Computed values

Task: estimate the DFT-LDA result for the (100) facet of orthorhombic HfSnO4 (Cmmm, #65) (10.2 Å film) (remark: doubtful: it includes the strain energy of another functional's geometry).
Answer: surface energy 1.31 J/m²

Task: estimate the PBEsol+D3(BJ) result for the (110) surface of orthorhombic tridymite (SiO2) (C2221) (13.1 Å film) (remark: doubtful: it includes the strain energy of another functional's geometry).
Answer: surface energy 1.80 J/m²
Experiment gives SiO2 (phase not stated) a mean surface energy of 0.287 J/m² (surface free energy in vacuo).

Q: What does PET-MAD-S 1.6 (machine-learned potential) give for the (100) surface of Ga5PAs2Sb2 (Imm2) (4.2 Å film)?
A: The surface energy is 0.51 J/m².

Q: What does SevenNet-l3i5 (machine-learned potential) give for the (010) facet of monoclinic ordered In0.5Al0.25Ga0.25P (Cm, #8) (8.1 Å film)?
A: The surface energy is 0.67 J/m².

Task: estimate the r2SCAN meta-GGA result for the (101) facet of tetragonal PaBr4 (I4_1/amd, #141) (5.9 Å film) (remark: doubtful: it includes the strain energy of another functional's geometry).
Answer: surface energy 0.01 J/m²

Q: What does PBE+U give for the (110) facet of orthorhombic Ti2N2O (Cmc2_1, #36) (10.4 Å film) (remark: doubtful: it includes the strain energy of another functional's geometry)?
A: The surface energy is 0.69 J/m².

Task: estimate the WC result for the (10-10) facet of wurtzite ZnTe (P6_3mc, #186) (7.5 Å film) (remark: doubtful: it includes the strain energy of another functional's geometry).
Answer: surface energy 0.36 J/m²
In experiments on ZnTe (F-43m), the surface energy is 0.56 J/m² ((110) face, fracture energy, fracture experiments).

Task: estimate the PET-OMat-S+D3(BJ) (machine-learned potential) result for the (100) facet of orthorhombic Ag2S (Cmcm, #63) (9.3 Å film).
Answer: surface energy 0.56 J/m²